Computed values

Task: estimate the r²SCAN result for a Mg7Tl5(010) slab (#65).
Answer: γ_surf 0.54 J m-2

Task: estimate the r²SCAN result for a magnesium niobate(11-2) slab (#14) (remark: perhaps lowered by a distortion).
Answer: γ_surf 1.00 J m-2

Q: What does r²SCAN give for the (001) surface of HfCrSi (Pnma)?
A: The γ_surf is 2.52 J m-2.

Task: estimate the r²SCAN result for the (110) surface of RbPt5Ge2 (Immm).
Answer: γ_surf 0.78 J m-2

Task: estimate the r²SCAN result for the (151) surface of MoAl2 (Cmcm).
Answer: γ_surf 2.28 J m-2

Q: What does r²SCAN give for a KMg3NaO4(201) slab (#8)?
A: The γ_surf is 0.78 J m-2.

Task: estimate the r²SCAN result for the (10-10) surface of HoPdSn (P-62m).
Answer: γ_surf 1.29 J m-2

Task: estimate the r2SCAN+rVV10 result for a defect chalcopyrite Al2HgTe4(102) slab.
Answer: γ_surf 0.51 J m-2